r2SCAN+U predicts that MgNiO2 (P4/mmm) has a maximum local magnetic moment of 1.65 μ_B, a μ0M of 0.00 T and an energetic preference for ferromagnetism over the lowest-lying alternative ordering of -129 meV per magnetic atom.

r2SCAN gives Ga2Mn6Sn4Tm (P6/mmm) (remark: 4f moments left out) a maximum local magnetic moment of 3.55 μ_B, a μ0M of 0.00 T, a spin polarization ratio at the Fermi energy (absolute value) of 0.00 % and an energetic preference for ferromagnetism over the lowest-lying alternative ordering of -4 meV per magnetic atom.

r2SCAN+rVV10 predicts that SbScTi (I4/mmm) has a maximum local magnetic moment of 0.77 μ_B, a μ0M of 0.00 T, a spin polarization ratio at the Fermi energy (absolute value) of 0.00 % and an energetic preference for ferromagnetism over the lowest-lying alternative ordering of -17.4 meV per magnetic atom.

r2SCAN gives B36Sc17V (R-3m) (remark: the magnetic order is undecided) a maximum local magnetic moment of 0.72 μ_B, a μ0M of 0.01 T, a spin polarization ratio at the Fermi energy (absolute value) of 6 % and an energetic preference for ferromagnetism over the lowest-lying alternative ordering of 2 meV per magnetic atom.

r2SCAN+U predicts that Cr2Li3O6V (C2/m) (remark: the magnetic order is undecided) has a maximum local magnetic moment of 2.42 μ_B and a μ0M of 0.44 T.

r2SCAN+U gives LaMnO6RbW (P21) a maximum local magnetic moment of 4.20 μ_B, a μ0M of 0.00 T and an energetic preference for ferromagnetism over the lowest-lying alternative ordering of -3.9 meV per magnetic atom.

r2SCAN+U predicts that brannerite-type MnO6V2 (remark: the magnetic order is undecided) has a maximum local magnetic moment of 4.10 μ_B, a μ0M of 0.57 T and an energetic preference for ferromagnetism over the lowest-lying alternative ordering of 0.0 meV per magnetic atom.

r2SCAN+U predicts that Fe5Li5Ni2O12 (Cm) has a maximum local magnetic moment of 3.94 μ_B, a μ0M of 0.00 T and an energetic preference for ferromagnetism over the lowest-lying alternative ordering of -144 meV per magnetic atom.

r2SCAN predicts that Ni2Si3U (I4/mmm) has a maximum local magnetic moment of 1.98 μ_B, a μ0M of 0.00 T, a spin polarization ratio at the Fermi energy (absolute value) of 0.00 % and an energetic preference for ferromagnetism over the lowest-lying alternative ordering of -38 meV per magnetic atom.

r2SCAN gives Co2Rh3 (R-3m) a maximum local magnetic moment of 2.20 μ_B, a μ0M of 0.00 T, a spin polarization ratio at the Fermi energy (absolute value) of 0.00 % and an energetic preference for ferromagnetism over the lowest-lying alternative ordering of -25 meV per magnetic atom.

r2SCAN gives Lu12MnO28Ta3 (C2) (remark: the magnetic order is undecided) a maximum local magnetic moment of 2.04 μ_B, a μ0M of 0.04 T and an energetic preference for ferromagnetism over the lowest-lying alternative ordering of 0.0 meV per magnetic atom.

r2SCAN predicts that Fe48Sn15Zn (Fmm2) has a maximum local magnetic moment of 2.82 μ_B, a μ0M of 1.65 T, a spin polarization ratio at the Fermi energy (absolute value) of 20 % and an energetic preference for ferromagnetism over the lowest-lying alternative ordering of 35 meV per magnetic atom.

r2SCAN gives Ce2Ga10Ni (I4/mmm) (remark: the magnetic order is undecided) a maximum local magnetic moment of 1.01 μ_B, a μ0M of 0.00 T, a spin polarization ratio at the Fermi energy (absolute value) of 0.00 % and an energetic preference for ferromagnetism over the lowest-lying alternative ordering of 0.0 meV per magnetic atom.

r2SCAN gives C3Mn7 (Pnma) a maximum local magnetic moment of 3.10 μ_B, a μ0M of 0.00 T and a spin polarization ratio at the Fermi energy (absolute value) of 0.00 %.

r2SCAN gives Ir7N16W (P1) a maximum local magnetic moment of 0.58 μ_B and a μ0M of 0.10 T.

r2SCAN gives Ba8NiO32Sr23 (Pmmm) a maximum local magnetic moment of 1.58 μ_B, a μ0M of 0.00 T and an energetic preference for ferromagnetism over the lowest-lying alternative ordering of -3 meV per magnetic atom.